Simulation summary

rhombohedral In3GaAl3P7 (indium gallium aluminum phosphide) [R3m] by GW (G0W0 from PBEsol) => computed energy band gap 1.78 eV
CsLuCl2Br2 [R3m] by r2SCAN => mean atomic volume 33.7 A^3/atom
orthorhombic CoPd5 intermetallic [Cmmm], at 7.5 gigapascals by r2SCAN-L => DOS within ~0.2 eV of EF 1.202 states/eV per atom, spin polarisation in the vicinity of the Fermi level -53.61 %, maximum atom-resolved spin moment 2.137 Bohr magnetons
CuSn2Sb3 [Cc], at 4 GPa by PET-OMat-S (machine-learned potential) => mean atomic volume 30.3 A^3/atom